hydroxylated monoclinic HfO₂ (1̄11) facet with 2.3 terminal OH and 2.3 μ-OH groups per nm², O atom (in ClOS; bonded to S, and to Hf of the surface) of reacted SOCl2 (split into ClOS (on Hf and O) and Cl (on Hf)), areal coverage of 0.76 per square nanometer
functional: r2SCAN+rVV10
remark: other products may be lower
O–S bond length: 1.47 Å
distance from adsorbate O to the bonded surface Hf atom: 2.42 Å
height above the topmost non-hydrogen atom of the adsorbate-free surface: 0.5 Å

Mo(110)-(2×1) with 0.5 ML of O in threefold hollow sites, O atom (in CH3O3S; bonded to S, and to Mo of the surface) of reacted MeSO3H (split into CH3O3S (on Mo) and H (on O)), areal coverage of 0.89 per square nanometer
functional: r2SCAN+rVV10
remark: other products may be lower
O–S bond length: 1.49 Å
distance from adsorbate O to the bonded surface Mo atom: 2.31 Å
height above the topmost non-hydrogen atom of the adsorbate-free surface: 1.0 Å

bare Rh(111) slab, O atom (bonded to S, and to Rh of the surface) of intact adsorbed SO2, areal coverage of 1.01 per square nanometer
functional: r2SCAN+rVV10
O–S bond length: 1.53 Å
distance from adsorbate O to the bonded surface Rh atom: 2.14 Å
height above the topmost non-hydrogen atom of the adsorbate-free surface: 2.1 Å